DFT results

BPTeSe3 [#2] was studied in r2SCAN+rVV10, where its theoretical smallest direct band-gap energy Eg,dir equals 1.21 eV. La2Re3O9 [#176] was studied in HSE06, where its theoretical smallest direct band-gap energy Eg,dir equals 2.57 eV, its ρ equals 8.82 g cm⁻³ and its energy above the convex hull of competing phases equals 110 meV per atom.